First-principles data

| Formula | Symmetry | System | Functional | Remark | Result |
|---|---|---|---|---|---|
| Fe₃Pt | R3̄m, #166 | Ag incorporated on the Pt sublattice, 1 out of 8 | OFR2 | - | near-Fermi-level density of states (DOS, window half-width ≈ 0.4 eV) 0.675 states/eV per atom; spin polarization near EF -51.98 %; M_tot per cell 70.05 Bohr magnetons; largest atomic spin magnetic moment 2.820 Bohr magnetons |
| NaBaBO₃ | C2/m, #12 | N incorporated on the O sublattice (site 1 of 2), 1 out of 24 | HSE06 | - | theoretical width of the largest electronic gap close to EF 3.046 eV; theoretical occupied-unoccupied gap 3.046 eV; M_tot per cell 1 Bohr magnetons; largest atomic spin magnetic moment 0.483 Bohr magnetons |
| Au2Cu4Sn3Bi3 | P3m1 | - | PBEsol | - | near-Fermi-level density of states (DOS, window half-width ≈ 0.4 eV) 0.411 states/eV per atom |
| La₂NbIr₄Ge₃ | P4̄m2, #115 | - | PBEsol | - | near-Fermi-level density of states (DOS, window half-width ≈ 0.4 eV) 0.616 states/eV per atom |
| Zr2C | C2/m | F substituting for C, 1 in 12 | SevenNet-l3i5 (machine-learned potential) | - | ΔE_sub -1.41 eV |
| K3Cl2I | P-3m1 | (11-20) surface, 9.2 Å film | PBEsol | - | ionisation energy 5.31 eV |
| Zr2WCr3 | R-3m | - | PBEsol | - | formation energy per atom -0.05 eV per atom |
| RbKAlF₅ | Pmmm, #47 | neutral K vacancy, 32-atom host supercell | LDA | - | M_tot per cell 1 Bohr magnetons; largest atomic spin magnetic moment 0.069 Bohr magnetons |
| BaN₃Cl(010) surface | P2₁/m, #11 | 4.4 Å thick film | BEEF-vdW | - | theoretical smallest valence-to-conduction band gap at the same k-point 4.445 eV |
| HfNb₂N(100) surface | P4/nmm, #129 | 9.7 Å thick film | r2SCAN | - | work function Φ 3.51 eV |
| Hf₃Zr₃CN₅ | Pmm2, #25 | neutral Hf vacancy (site 2 of 3), 24 atoms per supercell, pure elements as reference | r2SCAN | doubtful | formation energy 3.91 eV |
| Ag₂Al₂SSe₃ | C2, #5 | - | r2SCAN | - | electron effective mass m* 0.19 m₀ |
| CaZnSi | P63/mmc | neutral Zn-on-Ca antisite, 24-atom cell, from the pure elements | r2SCAN-L | doubtful: it includes the strain energy of another functional's geometry | formation energy 2.77 eV |
| Al₆PAs₅(100) surface | C2, #5 | 12.0 Å thick film | HSE06 | - | ionisation energy 5.88 eV |
| ordered Sc₀.₆Ga₀.₄N(010) surface | Immm, #71 | 6.7 Å thick film | r2SCAN+D3(BJ) | - | electron affinity (EA) 2.92 eV |
| MgHg₂SSe₂ | Cmc2₁, #36 | - | PBEsol | - | volume 26.6 Å3/atom |
| Hf₂CuGa₂ | P4/mbm, #127 | - | r2SCAN | - | volume 17.0 Å3/atom |
| Cu4Al | P21/m | (010) surface, 8.3 Å film | HSE06 | - | work function Φ 4.81 eV |
| pyrite-type stannic oxide | - | Lu incorporated on the Sn sublattice, 1 out of 8 | r2SCAN | - | M_tot per cell 1 Bohr magnetons; largest atomic spin magnetic moment 0.082 Bohr magnetons |
| Au₅Zn₂ | C2/c, #15 | - | HSE12 | - | theoretical bandgap energy 0.00 eV |
| Pb₃Sn₂Se₂Te₃(100) surface | C2/m, #12 | 6.4 Å thick film | SCAN+rVV10 | - | ionisation energy 4.59 eV |
| TiZnGa | - | thin film exposing the (112̄0) face, roughly 8 Å in thickness, outermost Ga sites occupied by In | PBEsol | - | work function Φ 4.57 eV |
| Nb₄NiPt₃ | Fmm2, #42 | - | PET-OMat-S (machine-learned potential) | - | G_VRH 70.36 GPa; Young's modulus (Voigt–Reuss–Hill average) 189.5 GPa; maximum phonon frequency at Γ (simulation cell) 235.9 cm-1; mixing energy relative to NbPt and NbNi in the Pmma structure 7.579 meV/atom; Poisson's ratio (Hill) 0.346; longitudinal acoustic velocity (polycrystalline average) 4.787 km/s |
| zincblende indium(III) phosphide | - | neutral P vacancy, 32-atom host supercell | r2SCAN | - | mean outward relaxation of the nearest neighbours around the defect -0.220 Å; maximum host-atom displacement 0.220 Å |